According to r2SCAN+D3(BJ), Zn2Sn2SiO8 (space group C2/m) (remark: doubtful: it includes the strain energy of another functional's geometry) has a formation energy per atom of -1.86 eV atom⁻¹.
According to PBEsol, Y2PdAg (space group Fm-3m) has a formation energy per atom of -0.59 eV atom⁻¹.
According to rVV10, trigonal CaH₂Te₂ (space group P-3m1, no. 164) has a formation energy per atom of -0.45 eV atom⁻¹.
At the PBEsol level, trigonal Pb₃Pt₃Se₅Te (space group P3m1, no. 156) shows a formation energy per atom of -0.25 eV atom⁻¹.
According to WC, triclinic HgCdMg₄Te₆ (space group P1, no. 1) (remark: doubtful: it includes the strain energy of another functional's geometry) has a formation energy per atom of -0.64 eV atom⁻¹.
According to TM, AgScTe2 (space group I-42d) has a formation energy per atom of -0.55 eV atom⁻¹.
At the MS-PBEl level, rhombohedral CuBaF₆ (space group R-3m, no. 166) (remark: doubtful: it includes the strain energy of another functional's geometry) shows a formation energy per atom of -2.12 eV atom⁻¹.
According to PBEsol, tetragonal PtRu₃Hf₈ (space group P4/mmm, no. 123) has a formation energy per atom of -0.52 eV atom⁻¹.
At the rMS-RPBEl level, tetragonal Pt₆TiCa (space group P4/mmm, no. 123) (remark: doubtful: it includes the strain energy of another functional's geometry) shows a formation energy per atom of -0.73 eV atom⁻¹.
At the MS1 level, orthorhombic Pb₄PdPtBa₂ (space group Amm2, no. 38) (remark: doubtful: it includes the strain energy of another functional's geometry) shows a formation energy per atom of -0.63 eV atom⁻¹.
At the r2SCAN level, trigonal Zn₅BeS₄Te₂ (space group P3m1, no. 156) shows a formation energy per atom of -0.79 eV atom⁻¹.
According to LDA, monoclinic Pt₂Ta₂HfS₁₀ (space group C2/m, no. 12) (remark: doubtful: it includes the strain energy of another functional's geometry) has a formation energy per atom of -1.06 eV atom⁻¹.
At the rSCAN level, trigonal ZrHf₂SiC₄ (space group P3m1, no. 156) (P3m1 atomic arrangement with 30% mixed pairs) (remark: doubtful: it includes the strain energy of another functional's geometry) shows a formation energy per atom of -0.33 eV atom⁻¹.
At the GAM level, orthorhombic Hf₅C₄As (space group Immm, no. 71) shows a formation energy per atom of -0.18 eV atom⁻¹.
According to HSE06+D3(BJ), monoclinic In₂Sb₂Se₃Te₃ (space group P2/m, no. 10) (remark: doubtful: it includes the strain energy of another functional's geometry) has a formation energy per atom of -0.29 eV atom⁻¹.
According to PET-MAD-S 1.6 (machine-learned potential), Ti4InGeN2 (space group P-6m2) has a formation energy per atom of -1.30 eV atom⁻¹.
At the PET-OMat-S (machine-learned potential) level, trigonal Pd₂SmLiP₂ (space group P-3m1, no. 164) shows a formation energy per atom of -0.98 eV atom⁻¹.
According to optB88-vdW, orthorhombic Ag₂Pd₃Sb (space group Cmmm, no. 65) has a formation energy per atom of -0.17 eV atom⁻¹.
According to PET-OMat-S (machine-learned potential), orthorhombic YBaGe₂ (space group Cmcm, no. 63) has a formation energy per atom of -0.69 eV atom⁻¹.
According to r2SCAN, orthorhombic Ni₂Cu₂RhTi (space group Imm2, no. 44) has a formation energy per atom of -0.23 eV atom⁻¹.
At the LDA level, orthorhombic Cu₂SiSe₃ (space group Cmc2₁, no. 36) shows a formation energy per atom of -0.27 eV atom⁻¹.
According to PET-MAD-S 1.6 (machine-learned potential), monoclinic AgScCa₂Te₄ (space group P2/m, no. 10) has a formation energy per atom of -1.37 eV atom⁻¹.
According to HSE06, Ba2Ni3PtP8 (space group P-4m2) (remark: doubtful: it includes the strain energy of another functional's geometry) has a formation energy per atom of -0.74 eV atom⁻¹.
At the PBEsol level, rhombohedral Ga₇P₂N₄Sb (space group R3m, no. 160) shows a formation energy per atom of -0.18 eV atom⁻¹.